gaseous ZrBr4, name: zirconium tetrabromide | ωB97M-V//ωB97X-D3(BJ) | Br 4p character of the orbital vacated on vertical ionization 100 % | hole-orbital RMS radius (vertical ionisation) 2.6 Å
the gas-phase dissociative ionization e⁻ + BO(OH) → B(OH)⁺ + O + 2 e⁻ | B2GP-PLYP-D3(BJ)//ωB97X-D3(BJ) (remark: not checked against measurements) | thermodynamic threshold (T = 0 K) 17.25 eV
hexagonal yttrium (Y) in P63/mmc, No. 194, I2-type BSF on (0001) | DFT-r2SCAN (remark: not checked against measurements) | fault energy per unit area 140 mJ/m² | unrelaxed fault energy 146 mJ/m²
amorphous SiO2 with 4.1 OH per nm², tricarbonyl(trimethylenemethane)ruthenium adsorbed on a full inhibitor layer of trimethoxy(phenyl)silane (bound by SiPh(OMe)3 + H* → SiC8H11O2* + CH4O; 2.1 per nm²), less one molecule per cell,, 1.45 nm² cell | r2SCAN+rVV10 (remark: not checked against measurements; one patch of a glass that a learned potential made; the reference layer relaxed to a lower form; the slab has a lower form) | molecular ΔE_ads (negative for binding) -0.78 eV
gaseous Zn(CH2SiMe3)Cl | PBE0-D3(BJ) | permanent electric dipole moment 2.81 D | E_HOMO -7.96 eV | calculated E_LUMO − E_HOMO 7.24 eV | zero-point vibrational energy (ZPVE) 363.7 kJ/mol | absolute entropy at 298 K (standard state) 454 J/(mol K) | harmonic IR peak position of the most intense band 869 cm-1
6-cation-layer free-standing (10-10) slab of hexagonal wurtzite AlN (P63mc), 2×1 in-plane cell, uptake of 4 H2O per face per 31 Å² | r2SCAN on r2SCAN+rVV10 geometries (remark: not checked against measurements) | formation energy from bulk wurtzite (P63mc) and free H2O molecules at 0 K -419.2 meV per cation
diamond cubic elemental silicon in Fd-3m, No. 227, As–Pt complex (As_Si–Pt_Si), charge +1, atom: Si with 3 Si at 2.34 to 2.36 Å and 1 As at 2.40 Å, 2.4 Å from the defect | r2SCAN ΔSCF (remark: such values missed their lab check; one k-point can split like atoms by about 0.3 eV; the frozen core may make Si's shifts 10 to 20% too large) | ΔBE(Si 2p) vs. defect-free bulk 0.61 eV | initial-state term of ΔEB(Si 2p) (defective minus perfect crystal) 0.65 eV | final-state relaxation contribution to the Si 2p BE shift from the perfect-lattice value -0.04 eV
adsorbed PH3 on bare amorphous InGaZnO4, molecular adsorption, coverage 0.86 nm⁻² | r2SCAN+rVV10 (remark: one small patch, and a learned potential made the glass) | net Bader charge of the adsorbate 0.21 e | adsorption-induced change in vacuum level, ΔE_vac -0.91 eV
isolated neutral Si–Au diatomic system, most stable electronic state found within the spin-unrestricted approach | scalar-relativistic r2SCAN | expectation value of the S² operator with the atoms 1.2 Å apart 0.76 | expectation value of the S² operator with the atoms 1.3 Å apart 0.76 | expectation value of the S² operator with the atoms 1.4 Å apart 0.76 | expectation value of the S² operator with the atoms 1.5 Å apart 0.76 | expectation value of the S² operator with the atoms 1.6 Å apart 0.76 | expectation value of the S² operator with the atoms 1.8 Å apart 0.76
clean W(110), reaction MoO2Cl2 → MoO2Cl* + Cl*, cell footprint 1.13 nm², gas pressure set to 10 Pa | transition-state theory on optB88-vdW//r2SCAN+rVV10 (remark: r2SCAN+rVV10 missed its lab check on sticking probabilities; an upper limit; no saddle was found; the adsorbed molecule has a nearly broken bond) | common logarithm of the net per-site reaction rate in s⁻¹ at 150 °C, competition from other reactions ignored 4.3 | common logarithm of the net per-site reaction rate in s⁻¹ at 250 °C, competition from other reactions ignored 4.2 | common logarithm of the net per-site reaction rate in s⁻¹ at 350 °C, competition from other reactions ignored 4.2 | common logarithm of the net per-site reaction rate in s⁻¹ at 450 °C, competition from other reactions ignored 4.1
monoclinic hafnium zirconate (HfZrO4) in Pc, No. 7, C–H complex (C_O–H_i), polar orthorhombic phase, Hf and Zr in alternate (001) planes, charge +1, on the O site with 2 Zr at 2.04 to 2.16 Å and 1 Hf at 2.13 Å, atom: Zr with 6 O at 2.03 to 2.27 Å and 1 C at 2.12 Å, 2.1 Å from the defect | DFT-r2SCAN | ground-state partial charge on zirconium from Bader analysis 2.49 e | Bader charge difference Δq of Zr (defective minus pristine crystal) -0.18 e
clean Au(111), ordered monolayer of the carboxylic acid C19H38O2 (R-COOH → RCOO* + ½ H2, R = octadecyl), 2-molecule cell, 3.92 molecules/nm² | BEEF-vdW on rev-vdW-DF2 geometries (remark: this kind of calculation missed its lab check; such changes were mostly too negative; without the herringbone reconstruction) | work function shift ΔΦ on coating -0.52 eV
amorphous In-Ga-Zn oxide (In:Ga:Zn = 3:1:2), O atom (bonded to 1 In, 1 Ga and 1 Zn; 3.87 Å from the defect) at an O vacancy holding one H (charge +1; as H on metal; the missing O was bonded to 3 In and 1 Zn; nearest metals Zn at 1.7 Å, In at 2.2 Å, In at 2.5 Å, In at 2.6 Å and In at 3.4 Å) | HSE06 on r2SCAN geometries (remark: such values missed their lab check; a learned potential made the glass; includes a lasting rearrangement of the glass) | ¹⁷O quadrupolar coupling constant C_Q -5.00 MHz
nonpolar layered hexagonal Al0.67Sc0.33N with its layers held flat and calcium substituting for 4.17% of the cations and oxygen for 4.17% of the anions, zero external stress, random alloy modelled by one Al30Sc16Ca2N46O2 SQS | DFT (LDA) (remark: not checked against measurements) | lattice constant a 3.425 Å | lattice constant c 4.281 Å
cubic BAs in F-43m, Fe on B's site, charge +1, no free-carrier scattering, 1e20 defects/cm³, 300 K, relaxation-time approximation | HSE06 (partly with r2SCAN force constants) + T-matrix and Boltzmann transport (remark: the same calculation in r2SCAN missed its lab check on dopants that give free carriers; from a small supercell, whose images affect the defect strongly) | ν at 50% cumulative κL 3.7 THz | phonon mean free path ℓ at which the normalised accumulated κ is 50% 220 nm
an isolated pair of neutral Ru and Cs atoms, lowest electronic state found, spin-unrestricted | scalar-relativistic CCSD(T) (remark: unlike r2SCAN's) | difference between the numbers of majority- and minority-spin electrons at 2.4 Å 1
gaseous ZnEt(tBu), name: (tert-butyl)(ethyl)zinc | r2SCAN-D4//ωB97X-D3(BJ) (remark: this method's mean absolute error is over its lab check's limit) | vertical IE 7.78 eV
dissociation of CHFClI into CHFI and Cl in the gas phase | r2SCAN-D4//ωB97X-D3(BJ) (remark: not checked against measurements) | bond dissociation energy at 0 K 3.28 eV
amorphous In-Ga-Zn-O (In:Ga:Zn = 5:1:3), Zn atom (bonded to 4 O; 3.07 Å from the defect) at an O vacancy (charge 0; the missing O was bonded to 2 In and 2 Zn; nearest metals In at 1.4 Å, Zn at 1.8 Å, Zn at 2.6 Å, In at 2.6 Å and Zn at 3.1 Å) | LAK on r2SCAN geometries (remark: such values missed their lab check; a learned potential made the glass) | nuclear quadrupole coupling constant C_Q of ⁶⁷Zn 17.1 MHz
Pd in Fm-3m, solute In on the (111) surface, unreconstructed, with the A step (close-packed, with a square microfacet), on the vicinal (557) surface with terraces 13.4 Å wide, one In per 8.2 Å of step, with In in place of a top-layer Pd atom at the step's foot | DFT-PBEsol (remark: converged only to about 0.04 eV) | work function change relative to the clean surface -0.01 eV
amorphous HfO2 with 6.7×10¹⁴ OH/cm², reaction OH* + MeSH → SMe* + H2O (MeSH = methanethiol), cell footprint 1.19 nm², gas pressure set to 10 Pa | transition-state theory on rev-vdW-DF2//r2SCAN+rVV10 (remark: this method missed its lab check on sticking probabilities; an unconfirmed saddle; one patch of a glass that a learned potential made; the product isn't quite the equation's; the saddle may be that of another motion; with estimated vibrations) | common logarithm of the net per-site reaction rate in s⁻¹ at 150 °C, competition from other reactions ignored 1.6 | common logarithm of the net per-site reaction rate in s⁻¹ at 250 °C, competition from other reactions ignored 1.9 | common logarithm of the net per-site reaction rate in s⁻¹ at 350 °C, competition from other reactions ignored 1.8 | common logarithm of the net per-site reaction rate in s⁻¹ at 450 °C, competition from other reactions ignored 1.7
dmbd adsorbed on Ru(10-11), dmbd: 2,3-dimethylbutadiene | detailed balance with unit sticking on RPBE//rev-vdW-DF2 (remark: the same calculation in rev-vdW-DF2 missed its lab check on binding energies) | log10 of the desorption rate constant in s⁻¹ at 200 °C 7.4 | log10 of the desorption rate constant in s⁻¹ at 300 °C 9.3 | log10 of the desorption rate constant in s⁻¹ at 400 °C 10.7
isolated Rh adatom on Rh(111) with in-surface In at a concentration of 1/4 ML | DFT-PBEsol (remark: the same calculation in r2SCAN+rVV10 missed its lab check on metal adatoms; the added element's arrangement is assumed) | adatom adsorption energy, E_ads = E(slab+atom) − E(slab) − E(atom) -5.004 eV
isolated neutral Zn–Cs diatomic system, state: lowest found, ratio: interaction energy / unscreened nuclear repulsion energy | scalar-relativistic r2SCAN (remark: not checked against measurements) | Coulomb screening function at an internuclear distance of 3.5 Å -2.66e-06 | Coulomb screening function at an internuclear distance of 3.75 Å -1.34e-05